DFT results

Q: What does CCSD(T)//ωB97X-D3(BJ) give for the gas-phase DEA channel Ta(NH₂)₄ + e⁻ → Ta(NH₂)₃ + NH₂⁻ (remark: not checked against measurements)?
A: The thermochemical threshold energy at 0 K is 3.13 eV.

Q: What does optB88-vdW//rev-vdW-DF2 give for the reaction cyclo[C(CHC)CHCHCHCH]* + O* → cyclo[C(CC)CHCHCHCH]* + OH* on Mo(110) (remark: the same calculation in rev-vdW-DF2 missed its lab check)?
A: The activation barrier from the separately adsorbed reactants is 1.95 eV.

Task: estimate the DD-r²SCAN result for the point defect Pb_Hf in m-HfO₂ (M_tot = 0 μ_B at q = 0, M_tot = 1 μ_B at q = -1) (remark: one charge is never the lowest (negative U); the host also self-traps holes; such values missed their lab check).
Answer: vertical emission energy if radiative (hole capture at charge -1) 2.60 eV and vertical photoionization energy (hole release from charge 0) 5.06 eV

Task: estimate the HSE06 ΔSCF result for an O atom (bonded to 2 Zn at 1.95 to 2.04 Å and 2 In at 2.11 to 2.18 Å; 3.5 Å into the amorphous In3GaZn2O8 from the interface) in a stack of a-HfO₂ on a-In₃GaZn₂O₈ (remark: atoms' shifts narrowly missed their lab check; one small model of the interface).
Answer: core-level O 1s binding-energy shift (relative to the mean line inside the amorphous In3GaZn2O8) 0.07 eV

Task: estimate the rev-vdW-DF2 result for a bilayer heterojunction with a MoSe₂ top layer and a polar CuBiP₂Se₆ bottom layer ((2×2)/(1×1) heterostructure, polar layer lattice-matched by strain and polarized away from the MoSe₂ on its Cu-free face) (remark: not checked against measurements).
Answer: valence band maximum relative to the vacuum above -5.534 eV and conduction band minimum relative to the vacuum above -4.826 eV

Q: What does vdW-DF2 give for 3-hexyne adsorbed on bare Cu(111) (undissociated, 0.67 molecules/nm²) (remark: the same calculation in r2SCAN+rVV10 missed its lab check)?
A: The adsorption energy (negative if bound) is -0.27 eV.

Q: What does ωB97M-V/C-PCM//B3LYP-D4 with no outer waters give for the displacement of 2 H₂O from aqueous [Ga(H₂O)₆]³⁺ by one C₄H₂O₄²⁻ ion to form [Ga(C₄H₂O₄)(H₂O)₄]⁺ (ligand, in any protonation state: maleate) (remark: the same calculation in ωB97M-V/SMD missed its lab check)?
A: The log10 of the binding constant at 25 °C is 35.2.

Q: What does ωB97M-V//r²SCAN+rVV10 give for the reaction N-[C2H6ClSi]* + Hf(NMe2)4 → N-Hf(NMe2)3* + [C2H6ClSi]NMe2 (Hf(NMe2)4 = tetrakis(dimethylamido)hafnium) at a full inhibitor layer of dichlorodimethylsilane (bound by SiMe2Cl2 + H* → SiC2H6Cl* + HCl; 2.6 per nm²) on amorphous Si₃N₄ with surface densities of 4.3 NH₂ and 4.3 NH per nm² (slab cell with a surface area of 1.16 nm²) (remark: not checked against measurements; from a constrained structure, not a true saddle; its edge-sharing tetrahedra may be unusually reactive; one patch of a glass that a learned potential made; the slab has a lower form)?
A: The transition-state energy (relative to the separated reactants) is 3.61 eV and the activation barrier (from the adsorbed state) is 4.49 eV.

Task: estimate the HSE06 (partly with r²SCAN force constants) + T-matrix and Boltzmann transport result for interstitial Zn in C [Fd-3m] (charge +2, no free-carrier scattering, 1e20 defects/cm³) (remark: the same calculation in r2SCAN missed its lab check on dopants that give free carriers; may not be converged in the phonon mesh; from a small supercell, whose images affect the defect strongly).
Answer: reduction of the lattice thermal conductivity at 300 K 86 % and added thermal resistivity at 300 K 2.3 m K/kW

Task: estimate the B3LYP-D4/C-PCM result for the second intermediate in the aqueous oxidation of the Ge-Si bond of Ge(OH)3-SiH3 (a cluster model of SiGe) by HO2⁻ (3 further explicit waters, etchant at 1 mol/L, multistep oxidation; at this point: with the bond broken and nothing in its place).
Answer: Ge-Si distance (bond to the leaving group) 5.909 Å

Q: What does HSE give for the point defect Pᵢ in monoclinic ordered Hf₀.₅Zr₀.₅O₂ [Pc] (ordered phase of the alloy, lowest-energy point on the hopping path) (remark: a rival form or path lies close; not checked against measurements)?
A: The lowest principal value of the elastic dipole (positive if it expands the crystal) (charge -1, Fermi level at the valence band top) is 9.9 eV, the middle principal value of the elastic dipole (positive if it expands the crystal) (charge -1, Fermi level at the valence band top) is 26.5 eV and the highest principal value of the elastic dipole (positive if it expands the crystal) (charge -1, Fermi level at the valence band top) is 34.0 eV.

Q: What does r²SCAN give for an O atom (bonded to 1 In and 4 Zn; 3.81 Å from the defect) at an O vacancy holding two H (charge +2; as one H on metal and a hydroxyl; the missing O was bonded to 3 In; nearest metals In at 2.1 Å, In at 2.2 Å, In at 2.9 Å, Zn at 3.5 Å and In at 3.6 Å) in amorphous In-Zn oxide (In:Zn = 1:5) (remark: not checked against measurements; a learned potential made the glass; without the cell's charged background, about 0.2 eV higher per unit of positive charge; with the core hole its sign may differ)?
A: The initial-state O 1s binding-energy shift (relative to its element's mean in the defect-free film) is 0.62 eV and the initial-state O 1s binding-energy shift (relative to the same atom without the defect) is 0.26 eV.

Q: What does PBE0-D3(BJ) give for gaseous [InMe2(OMe)]2?
A: The dipole moment is 0.01 D, the HOMO energy is -6.86 eV, the theoretical HOMO-LUMO gap is 6.35 eV, the zero-point energy is 593.0 kJ/mol, the standard entropy at 298 K is 616 J/(mol K) and the harmonic wavenumber of the strongest infrared band is 1103 cm-1.

Q: What does transition-state theory on rev-vdW-DF2//r²SCAN+rVV10 give for the reaction MoO2Cl* + H2 → MoHO2* + HCl on TiN(111), with a full layer of O in the places of the next N, and H on one O in three, carrying the product of O-H* + MoO2Cl2 → O-MoO2Cl* + HCl (A = 0.93 nm², P = 10 Pa) (remark: not checked against measurements; a structure isn't fully relaxed; with estimated vibrations)?
A: The log10 of the reverse rate constant in s⁻¹ (250 °C) is 9.1 and the log10 of the reaction probability per collision (250 °C) is -18.2.

Q: What does r²SCAN give for bismuth-doped 4H-SiC (P6_3mc) containing 1.0×10²¹ cm⁻³ of substitutional Bi_C (2.08% of that sublattice) (periodically repeated neutral dopants, h site coordinated by 4 Si, r2SCAN lattice constants of the pristine host, site symmetry 3m, no SOC) (remark: not checked against measurements; another form is close in energy, and other methods may prefer it)?
A: The Fermi level above the conduction band edge (undoped host with as many electrons in rigid bands) is 0.331 eV and the density of states at the Fermi level (undoped host with as many electrons in rigid bands) is 6.6e+21 per eV per cm³.

Task: estimate the RPBE//rev-vdW-DF2 result for the reaction Al(C2H5)F* → Al(C2H5)* + F* on Al/Co-terminated CoAl(110) (remark: this method puts whole depositions too far uphill).
Answer: reaction energy (each species adsorbed separately) 0.54 eV